| formula | system | theory | remark | result |
|---|---|---|---|---|
| amorphous SiO2 surface with 4.1 fluorine atoms per square nanometer | etch step (*O)2SiF2 + HF(g) → (*O)SiF3 + *OH (HF breaking the Si-O back bond), reacting Si: initial d(Si-F) = 1.56, 1.58 Å, d(Si-O) = 1.60, 1.61 Å, 1.61 Å bond broken, 1.45 nm² supercell | RPBE//r2SCAN+rVV10 | r2SCAN+rVV10 missed its lab check on barriers; one patch of a glass that a learned potential made; one site of one small amorphous model; the surface is metastable, as it has a lower form | activation energy from the adsorbed state 0.87 eV; energy of the transition state with respect to the infinitely separated reactants 1.08 eV; reverse barrier height 1.19 eV; overall activation barrier ΔE‡ (largest uphill difference between any state and a subsequent one) 1.08 eV |
| Si(111), with one H on each top Si atom | etch step (*Si)SiF3 + HF(g) → *SiH + SiF4(g) (HF breaking the last Si-Si back bond), 1.15 nm² cell | HSE06-D3(BJ)//r2SCAN+rVV10 | r2SCAN+rVV10 missed its lab check on barriers | activation energy from the adsorbed state 1.63 eV; E_TS − E_separated reactants 1.44 eV; barrier for the reverse step, starting from the adsorbed products 2.58 eV |